## amorphous In-Ga-O with In:Ga = 1:2, Ga atom (bonded to 5 O; 3.24 Å from the defect) at an O vacancy holding two H (charge 0; as two H on metals; the missing O was bonded to 1 In and 2 Ga; nearest metals Ga at 1.9 Å, In at 2.4 Å, In at 3.1 Å, Ga at 3.3 Å and Ga at 3.4 Å)
r²SCAN results
remark: not checked against measurements; a learned potential made the glass; includes a lasting rearrangement of the glass; with the core hole its sign may differ
initial-state Ga 1s core-level binding energy shift relative to the Ga average in the defect-free film: 0.09 eV
initial-state contribution to the Ga 1s binding energy shift, referenced to the same atom with no defect present: -0.07 eV

## amorphous In-Ga oxide (In:Ga = 1:5), Ga atom (neighbours O at 1.80, 1.85 and 1.93 Å; H at 1.59 Å; nearest metal Ga at 2.72 Å; 1.59 Å from the defect) at an O vacancy holding one H (charge +1; as H on metal; the missing O was bonded to 3 Ga; nearest metals Ga at 1.8 Å, Ga at 2.2 Å, Ga at 2.3 Å, Ga at 2.8 Å and Ga at 3.4 Å)
r²SCAN results
remark: not checked against measurements; a learned potential made the glass; without the cell's charged background, about 0.2 eV higher per unit of positive charge; with the core hole its sign may differ
initial-state Ga 1s core-level binding energy shift relative to the Ga average in the defect-free film: 0.42 eV
initial-state contribution to the Ga 1s binding energy shift, referenced to the same atom with no defect present: 0.32 eV

## low-density amorphous InGaZnO4 (4.75 g/cm³), Ga atom (bonded to 4 O; 3.19 Å from the defect) at interstitial H (charge -1; as H on metal; nearest metals In at 1.9 Å, In at 1.9 Å, Ga at 3.2 Å, Ga at 3.2 Å and Zn at 3.3 Å)
r²SCAN results
remark: not checked against measurements; a learned potential made the glass; usually not the lowest form at this charge; includes a lasting rearrangement of the glass; without the cell's charged background, about 0.2 eV higher per unit of positive charge; with the core hole its sign may differ
initial-state Ga 1s core-level binding energy shift relative to the Ga average in the defect-free film: -0.03 eV
initial-state contribution to the Ga 1s binding energy shift, referenced to the same atom with no defect present: 0.04 eV

## amorphous indium gallium zinc oxide with an atomic ratio of In:Ga:Zn = 1:1:2, Ga atom (bonded to 4 O; 3.81 Å from the defect) at interstitial H (charge +1; as a hydroxyl; nearest metals Zn at 2.5 Å, Zn at 2.6 Å, In at 2.7 Å, In at 2.8 Å and Ga at 2.9 Å)
r²SCAN results
remark: not checked against measurements; a learned potential made the glass; includes a lasting rearrangement of the glass; without the cell's charged background, about 0.2 eV higher per unit of positive charge; with the core hole its sign may differ
initial-state Ga 1s core-level binding energy shift relative to the Ga average in the defect-free film: -0.28 eV
initial-state contribution to the Ga 1s binding energy shift, referenced to the same atom with no defect present: 0.03 eV

## amorphous Ga2O3, Ga atom (bonded to 4 O; 2.85 Å from the defect) at an O vacancy holding two H (charge 0; as two H on metals; the missing O was bonded to 4 Ga; nearest metals Ga at 1.8 Å, Ga at 2.1 Å, Ga at 2.2 Å, Ga at 2.3 Å and Ga at 3.2 Å)
r²SCAN results
remark: not checked against measurements; a learned potential made the glass; with the core hole its sign may differ
initial-state Ga 1s core-level binding energy shift relative to the Ga average in the defect-free film: -0.47 eV
initial-state contribution to the Ga 1s binding energy shift, referenced to the same atom with no defect present: -0.18 eV

## amorphous indium gallium zinc oxide with an atomic ratio of In:Ga:Zn = 1:4:1, Ga atom (bonded to 4 O; 2.62 Å from the defect) at an O vacancy (charge +2; the missing O was bonded to 1 In and 2 Ga; nearest metals Ga at 2.6 Å, In at 2.7 Å, Ga at 3.1 Å, Ga at 3.3 Å and Zn at 3.4 Å)
r²SCAN results
remark: not checked against measurements; a learned potential made the glass; includes a lasting rearrangement of the glass; without the cell's charged background, about 0.2 eV higher per unit of positive charge; with the core hole its sign may differ
initial-state Ga 1s core-level binding energy shift relative to the Ga average in the defect-free film: 0.91 eV
initial-state contribution to the Ga 1s binding energy shift, referenced to the same atom with no defect present: 0.21 eV

## amorphous In-Ga-O with In:Ga = 1:1, Ga atom (bonded to 5 O; 3.86 Å from the defect) at an O vacancy (charge +2; the missing O was bonded to 4 In; nearest metals In at 2.1 Å, In at 2.2 Å, In at 2.5 Å, In at 2.7 Å and Ga at 3.7 Å)
r²SCAN results
remark: not checked against measurements; a learned potential made the glass; without the cell's charged background, about 0.2 eV higher per unit of positive charge; with the core hole its sign may differ
initial-state Ga 1s core-level binding energy shift relative to the Ga average in the defect-free film: -0.12 eV
initial-state contribution to the Ga 1s binding energy shift, referenced to the same atom with no defect present: -0.06 eV

## amorphous indium gallium zinc oxide with an atomic ratio of In:Ga:Zn = 1:3:2, Ga atom (bonded to 4 O; 2.80 Å from the defect) at an O vacancy (charge +2; the missing O was bonded to 1 In and 2 Ga; nearest metals Ga at 2.3 Å, In at 2.3 Å, Ga at 2.8 Å, Ga at 3.2 Å and Ga at 3.2 Å)
r²SCAN results
remark: not checked against measurements; a learned potential made the glass; without the cell's charged background, about 0.2 eV higher per unit of positive charge; with the core hole its sign may differ
initial-state Ga 1s core-level binding energy shift relative to the Ga average in the defect-free film: 0.48 eV
initial-state contribution to the Ga 1s binding energy shift, referenced to the same atom with no defect present: 0.01 eV